Simulation summary

According to PBEsol on rescaled r²SCAN geometries, S bound to the Al vacancy in trinickel aluminide (Pm3̄m, #221) (S next to 12 Ni, including the vacancy's formation, S taken from H2S with release of H2, removed Al referred to the pure element) (remark: not checked against measurements; run without spin, though r2SCAN would give the crystal moments) has a solution energy (without zero-point energy) of 1.94 eV and a solution energy (with zero-point energy from r2SCAN) of 1.84 eV.
According to r2SCAN meta-GGA, hafnium at the molybdenum position (HfMo) in molybdenum monocarbide (P6̄m2, #187) (rich limits set by the pure elements or spontaneous vacancies, ignoring other compounds) (remark: not checked against measurements) has a solution energy (Mo-rich, Hf from bulk Hf) of 0.47 eV and a solution energy (C-rich, Hf from bulk Hf) of 0.04 eV.